Calculated properties

compound; space group; system; method; remark; result
In2B4PSb5; P3m1; under biaxial strain of +1.5% in the (0001) plane; r2SCAN+rVV10; -; "density of states within about 0.4 eV of the Fermi level 0.314 states/eV per atom; mean in-plane stress, positive in tension 2.577 GPa"
Nb3TiSi2Sn2; P-6m2; -; HSE06; -; density of states within about 0.4 eV of the Fermi level 0.421 states/eV per atom
Cr2ZrTiN4; C2/m; spins parallel; LDA; -; "density of states within about 0.4 eV of the Fermi level 0.438 states/eV per atom; spin polarisation near the Fermi level 1.63 %; largest spin moment on one atom 1.763 μB"
K2NiF4-type Sr2CrO4; -; uud state; BLYP; -; "density of states within about 0.4 eV of the Fermi level 0.442 states/eV per atom; spin polarisation near the Fermi level 23.02 %; largest spin moment on one atom 1.893 μB"
Pt3Ge; I4/mcm; at 9 gigapascals; PBEsol; doubtful: the average over energy may be far from the value at the Fermi level itself, and can even change the other way; density of states within about 0.4 eV of the Fermi level 0.345 states/eV per atom
RhSn4; P3_121; at 2 gigapascals; r2SCAN+D3(BJ)-ATM; -; density of states within about 0.4 eV of the Fermi level 0.281 states/eV per atom
antimony selenobromide; P3m1; P3m1 site ordering, fraction of unlike pairs = 25%; r2SCAN+D3(BJ); -; "density of states within about 0.4 eV of the Fermi level 0.369 states/eV per atom; energy relative to the P63mc order 165.4 meV/atom"
Ga5AlN2As4; Cm; -; r2SCAN; -; density of states within about 0.4 eV of the Fermi level 0.025 states/eV per atom
ordered NbSe0.75S1.25; Cm; Cm site ordering, fraction of unlike pairs = 50%; rVV10; -; "density of states within about 0.4 eV of the Fermi level 0.568 states/eV per atom; energy relative to the Cm order with 58% unlike pairs 1.736 meV/atom"
GeSe2; Pa-3; -; LDA; -; density of states within about 0.4 eV of the Fermi level 0.335 states/eV per atom
Hf5Ge3; P6_3/mcm; -; PBEsol; -; density of states within about 0.4 eV of the Fermi level 0.490 states/eV per atom
Fe5Co2Ni5; C2/m; strained +3.38% in shear between [010] and [001]; HSEsol; -; "density of states within about 0.4 eV of the Fermi level 0.308 states/eV per atom; spin polarisation near the Fermi level -34.37 %; largest spin moment on one atom 3.312 μB"
Ga5Te6; C2/m; -; HSE12s; -; density of states within about 0.4 eV of the Fermi level 0.257 states/eV per atom
Ba3HfZr2P6; C2/m; -; r2SCAN+SOC; -; density of states within about 0.4 eV of the Fermi level 0.158 states/eV per atom
Ruddlesden–Popper Sr3V2O7; -; -; MS-B86bl; -; "density of states within about 0.4 eV of the Fermi level 0.323 states/eV per atom; spin polarisation near the Fermi level 91.50 %; largest spin moment on one atom 1.013 μB"
LaGd3Cd12; P-6m2; -; PBEsol; -; "density of states within about 0.4 eV of the Fermi level 0.991 states/eV per atom; spin polarisation near the Fermi level -43.28 %; largest spin moment on one atom 7.098 μB"
NaTi2O4; Fd-3m; -; WC; -; "density of states within about 0.4 eV of the Fermi level 0.340 states/eV per atom; energy relative to the Pnma structure 28.62 meV/atom"
Ru2NiCuAl2; P4mm; at 20 gigapascals; PBEsol; -; density of states within about 0.4 eV of the Fermi level 0.777 states/eV per atom
Nb2ZrTaW4Si4; Amm2; -; r2SCAN+SOC; -; density of states within about 0.4 eV of the Fermi level 0.643 states/eV per atom
Ga2SnGeSb2Te8; Pm; -; rev-vdW-DF2; -; density of states within about 0.4 eV of the Fermi level 0.331 states/eV per atom
Ta5NbMo6; Immm; -4.5% biaxial (100) strain at constant perpendicular cell length; PBEsol; -; "density of states within about 0.4 eV of the Fermi level 0.584 states/eV per atom; energy relative to the unstrained cell 131.5 meV/atom; mean in-plane stress, positive in tension -31.59 GPa"
Y4Ir7Pb6; Im-3m; +1% strain applied along the [001] axis; HSE06; -; "density of states within about 0.4 eV of the Fermi level 0.297 states/eV per atom; energy relative to the unstrained cell 1.353 meV/atom; uniaxial stress, positive in tension 2.080 GPa"
Ru3PtNi2; Pmma; on the lattice of Fe3PtNi2; HSEsol; -; density of states within about 0.4 eV of the Fermi level 0.823 states/eV per atom
Pd2AlSn; P2_1/c; -2.4% [001] uniaxial strain, lateral dimensions fixed; HSE06; doubtful; "density of states within about 0.4 eV of the Fermi level 0.212 states/eV per atom; energy relative to the unstrained cell 6.204 meV/atom"